Computed values

| Crystal | Space group | System | Functional | Remark | Result | observed |
|---|---|---|---|---|---|---|
| TiO2(B) | C2/m | +4.5% shear strain between [001] and [010] | DFT-LDA | - | mh* (harmonic average over directions) 3.709 mₑ | unstrained TiO2 (anatase, I41/amd): hole mass = 0.8 m_e (298 K) |
| B₇N₂P₃As₂ | R3m, rhombohedral | - | DFT (r2SCAN) | doubtful: the gap is so narrow that the bands may be inverted | me* 0.31 mₑ | - |
| PtHgF₆ | R3̄, rhombohedral | - | SevenNet-l3i5+D3(BJ) (machine-learned potential) | - | c44 16.66 GPa; Poisson's ratio νH in the Hill approximation 0.371; speed of sound (longitudinal, polycrystalline) 2.711 km s⁻¹; polycrystalline transverse sound velocity 1.227 km s⁻¹; Debye temperature from elastic constants 169.2 K | - |
| TiFeN | P4/nmm, tetragonal | - | hybrid DFT (HSE06) | - | compression modulus 214 GPa | - |
| CaAuGa₆ | P4/mmm, tetragonal | +1.5% (001) biaxial strain | DFT (r2SCAN) | - | strain-induced change in total energy 1.176 meV atom⁻¹; mean in-plane normal stress in the tension-positive convention 0.815 GPa | - |
| NpI3 | - | sheet | PBEsol+U | - | theoretical band gap 1.99 eV | - |
| AlB2-type TaB₂ | - | - | PET-MAD-S 1.6 (machine-learned potential) | - | ΔEf -0.70 eV per atom | formation enthalpy = -209.2 kJ/mol (298 K) |
| V₂AlN | P6₃/mmc, hexagonal | - | DFT (PBEsol) | - | atomic volume 11.4 Å³ per atom | - |
| MnNiSi | P63/mmc | at 1.5 GPa | DFT (PBEsol) | - | lattice parameter a 3.898 angstrom; lattice parameter c 5.028 angstrom; density 7.112 g/cm3; avg. NN distance rNN 2.339 angstrom; minimum distance from Ni to its nearest neighbors 2.251 angstrom; distance from Ni to its farthest first-shell neighbor 2.578 angstrom | MnNiSi (hexagonal Ni2In type, P63/mmc) at ambient pressure: a = 4.04, c = 5.38 Å (1273 K) |
| Rb₄KNaLi₂Te₄ | I4̄2m, tetragonal | - | DFT (PBEsol) | doubtful | mh* (harmonic average over directions) 1.103 mₑ | - |
| Ba₂SnTe₃ | C2/c, monoclinic | -1.5% (001) biaxial strain | B1WC | - | theoretical minimum vertical band gap 2.529 eV | - |
| In3AuAl3Ge2 | P-62m | -1.2% biaxial strain in the (10-10) plane | MS1 | doubtful | density of states within about 0.2 eV of the Fermi energy 0.341 states/eV per atom | - |
| WGaCl6 | F-43m | - | r2SCAN+SOC | - | atomic volume 28.3 Å³ per atom | - |
| Hf₃InO | Cmcm, orthorhombic | constrained to the Ti₃InO lattice | DFT (r2SCAN) | - | density of states within about 0.2 eV of the Fermi energy 0.390 states/eV per atom | - |
| NbWCo4 | F-43m | - | vdW-DF2 | - | density of states within about 0.2 eV of the Fermi energy 1.882 states/eV per atom; electron spin polarization in an energy window around EF -7.70 %; maximum site-projected spin moment 0.247 μ_B | - |
| Mg₄Zn₃Se₅Te₂ | R3m, rhombohedral | - | DFT (r2SCAN) | - | density of states within about 0.4 eV of the Fermi energy 0.098 states/eV per atom | - |
| CsInMo₂O₈ | P3̄m1, trigonal | uniaxial strain ∥ [112̄0]: +1.2% | DFT (PBEsol) | - | strain-induced change in total energy 0.453 meV atom⁻¹; stress along the uniaxial loading direction (positive for tension) 0.686 GPa | - |
| SrPdBr₆ | R3̄, rhombohedral | - | DFT (r2SCAN) | - | atomic volume 30.7 Å³ per atom | - |
| RbCN | R3m, rhombohedral | - | BEEF-vdW | - | me* 0.99 mₑ | - |
| Na₄SnPb₃Br₁₂ | I4/m, tetragonal | - | DFT (PBEsol) | - | me* 0.19 mₑ | - |
| RuWO₄ | I4₁md, tetragonal | - | vdW-DF-cx | doubtful: it includes the strain energy of another functional's geometry | ΔEf -1.73 eV per atom | - |
| Pr₂Fe₂O₃Se₂ | I4/mmm, tetragonal | +1.5% (001) biaxial strain | DFT (PBEsol) | doubtful | density of states within about 0.2 eV of the Fermi energy 2.119 states/eV per atom | - |
| Ta₂SnS₆ | P1, triclinic | ordered, space group P1 | rVV10 | - | theoretical band gap 0.21 eV | - |
| HfTiW₂Si₄ | Pmmm, orthorhombic | - | MACE-MPA-0 (machine-learned potential) | - | ΔEf -0.17 eV per atom | - |